orthorhombic GeBrF in P2_12_12_1, no. 19, gap: HSE06
functional: the Bethe-Salpeter equation (on r2SCAN's bands, from HSE06's gap)
energy of the lowest optically active exciton (with Eg from HSE06): 3.87 eV